Computed values

## tantalum ditelluride, Bi_Ta in a sheet, sublattice concentration 1/12
PBEsol results
work function: 4.97 eV